Formula, Symmetry, Theory, Remark, Mixing energy relative to LaCdSi and CaCdSi in the P63/mmc structure [meV atom⁻¹]
CaLaCd2Si2, Imm2, PBEsol, doubtful: the cell and its end members may not have kept one structure, 16.50
Cd4LaCa3Si4, C2/m, r2SCAN, doubtful: the cell and its end members may not have kept one structure, 10.57